[r2SCAN meta-GGA] La3Pt2Ge4 in C2/m: formation energy = -1.1 eV/atom